Computed values

When Ge4As3P5 (Cm) is calculated with r²SCAN, the electron mass in the lightest direction is 0.38 mₑ, the electron mass in the heaviest direction is 1.31 mₑ, the density-of-states mass of the electrons is 3.62 mₑ, the electrons' distance to the next band at their edge is 0.41 eV, the electrons' least distance to the next band, among the states near their edge is 0.06 eV and the hole mass in the lightest direction is 0.58 mₑ.
We ran GGA-PBE on BaTeO3 (R3m, No. 160) and found that its electron mass in the lightest direction is 0.43 mₑ, its electron mass in the heaviest direction is 0.47 mₑ, its density-of-states mass of the electrons is 0.74 mₑ, its electrons' distance to the next band at their edge is 0.00 eV, its electrons' least distance to the next band, among the states near their edge is 0.00 eV and its hole mass in the lightest direction is 0.25 mₑ.
When RbNaPb2O3 (R32) is calculated with r²SCAN, the electron mass in the lightest direction is 0.56 mₑ, the electron mass in the heaviest direction is 0.65 mₑ, the density-of-states mass of the electrons is 0.91 mₑ, the electrons' distance to the next band at their edge is 1.00 eV, the electrons' least distance to the next band, among the states near their edge is 0.58 eV and the hole mass in the lightest direction is 0.55 mₑ.
When FeP4 (P21/c, No. 14) is calculated with GGA-PBE, the electron mass in the lightest direction is 0.52 mₑ, the electron mass in the heaviest direction is 4.72 mₑ, the density-of-states mass of the electrons is 1.96 mₑ, the electrons' distance to the next band at their edge is 0.76 eV, the electrons' least distance to the next band, among the states near their edge is 0.27 eV and the hole mass in the lightest direction is 0.63 mₑ.
We ran r²SCAN on K2ZrMoN4 (I-4, No. 82) and found that its electron mass in the lightest direction is 0.77 mₑ, its electron mass in the heaviest direction is 1.38 mₑ, its density-of-states mass of the electrons is 1.39 mₑ, its electrons' distance to the next band at their edge is 0.84 eV, its electrons' least distance to the next band, among the states near their edge is 0.65 eV and its distance from the electrons' edge to the other spin's is 0.00 eV.
When SiSbH (Cmc21, No. 36) is calculated with r2SCAN+rVV10, the electron mass in the lightest direction is 0.17 mₑ, the electron mass in the heaviest direction is 0.72 mₑ, the density-of-states mass of the electrons is 0.35 mₑ, the electrons' distance to the next band at their edge is 1.49 eV, the electrons' least distance to the next band, among the states near their edge is 1.27 eV and the hole mass in the lightest direction is 0.32 mₑ.
We ran GGA-PBE on KHf2N3 (I4/mmm, No. 139) and found that its electron mass in the lightest direction is 0.214 mₑ, its electron mass in the heaviest direction is 10.642 mₑ, its density-of-states mass of the electrons is 0.693 mₑ, its electrons' distance to the next band at their edge is 1.55 eV, its hole mass in the lightest direction is 0.46 mₑ and its hole mass in the heaviest direction is 1.394 mₑ.
When Ruddlesden-Popper Sr2SnO4 (I4/mmm, No. 139) is calculated with r²SCAN, the electron mass in the lightest direction is 0.35 mₑ, the electron mass in the heaviest direction is 0.42 mₑ, the density-of-states mass of the electrons is 0.37 mₑ, the electrons' distance to the next band at their edge is 1.98 eV, the electrons' least distance to the next band, among the states near their edge is 1.86 eV and the distance from the electrons' edge to the other spin's is 0.00 eV.